Simulation summary

According to HISS, Ti2Ni2Sn in No. 136 has a theoretical band gap of 0.0 eV.
At the HSEsol level, a (010) thin film of CaNiAl (thickness ≈ 8 Å, indices referred to the ordered cell, Pd substituted for the outermost Ni) shows a work function of 3.1 eV.
At the DFT (PBEsol) level, a (110)-oriented FeCo4Al3 surface in No. 123 (t_film = 6.0 Å) shows a density of states within about 0.2 eV of the Fermi level of 0.863 states/eV per atom, a spin polarisation near the Fermi level of -23.18 % and a largest spin moment on one atom of 2.816 μB.
At the r2SCAN meta-GGA level, a neutral silicon vacancy defect (site 1 of 3) in La2Pd3AlSi4 in No. 115 (40 atoms/cell) shows a density of states within about 0.4 eV of the Fermi level of 0.358 states/eV per atom.